## Bi2SbSe4 (C2/m)
r2SCAN+rVV10 results
mean Bader basin volume (Bi): 25.1 Å³
mean Bader basin volume (Sb): 25.0 Å³
mean Bader basin volume (Se): 33.6 Å³

## Fe₂Pt₃Au (P4/mmm, No. 123)
DFT (r2SCAN) results
permittivity at 633 nm (ε1): -6.7
permittivity at 633 nm (ε2): 27

## Ni2CuAgN (P4/mmm)
DFT (r2SCAN) results
unscreened plasma energy of free electrons: 3.31 eV
least unscreened plasma energy over polarisations: 2.31 eV
lowest plasmon: 11.03 eV
sunlight absorbed by an opaque piece: 51 %
daylight through a 10 nm film: 30 %
width of hyperbolic range: 0.00 eV

## BaPt(AsO₄)₂ (P3̄, No. 147)
hybrid DFT (HSE06) results
theoretical band gap: 4.3 eV

## Na₂FeSe₂ (Ibam, No. 72)
DFT (r2SCAN) results
distance to the next valence band of its spin: 0.00 eV

## NpRu₂Si₂ (I4/mmm, No. 139)
DFT (r2SCAN) results
bulk modulus: 151 GPa

## CaAgGe₂ (Pnma, No. 62)
DFT (r2SCAN) results
interband ε2 (0.5 eV): 21
interband ε2 (0.75 eV): 26
interband ε2 (1 eV): 16
interband ε2 (1.25 eV): 13
interband ε2 (1.5 eV): 15
interband ε2 (2 eV): 15

## TiFe₂Ni (P4/mmm, No. 123)
DFT (r2SCAN) results
density: 7.43 g/cm³

## Nb₄Au (Fmmm, No. 69)
DFT (r2SCAN) results
interband ε2 (3 eV): 18
interband ε2 (5 eV): 13

## La₂Ti₂O₅S₂ (I4/mmm, No. 139)
DFT (r2SCAN) results
electron mass (in the ab plane): 0.63 m_e

## PbCd2O4 (Pbam)
DFT (r2SCAN) results
electron density of states mass: 0.14 m_e
effective density of conduction states at 300 K: 1.3e+18 per cm³
distance to the next conduction band: 2.53 eV
hole mass: 2.4 m_e
hole density of states mass: 3.6 m_e
effective density of valence states at 300 K: 1.7e+20 per cm³

## La₃PdGa₃Ge₂ (P6̄2m, No. 189)
DFT (r2SCAN) results
unscreened plasma energy of free electrons: 2.95 eV
least unscreened plasma energy over polarisations: 2.81 eV
lowest plasmon: 13.72 eV
sunlight absorbed by an opaque piece: 44 %
daylight through a 10 nm film: 18 %
width of hyperbolic range: 0.00 eV